With DD-r2SCANH, we obtain for a neutral S-site vacancy (site 1 of 3) in Mg2Zn3S3Te2 (R3m) (30 atoms/cell) a theoretical largest gap near E_F of 1.767 eV and a theoretical occupied-unoccupied gap of 1.767 eV.